| Crystal | Case | Functional | Remark | E(+2/+1) − E<sub>V</sub>, with E<sub>V</sub> of amorphous La<sub>2</sub>O<sub>3</sub> [eV] |
|---|---|---|---|---|
| a-La<sub>2</sub>O<sub>3</sub>/a-SiO<sub>2</sub> interface with a nearby oxygen vacancy | layer: amorphous SiO<sub>2</sub>, distance from interface 2: 4.6 Å, bonded atoms: 2 Si | TASK | one site in one model; one charge is only metastable; the defect moves or rebonds away from this site; includes a wider rearrangement of the stack; not converged with the cell's size; an unsure charge correction; the same calculation in HSE06 missed its lab check | 6.27 |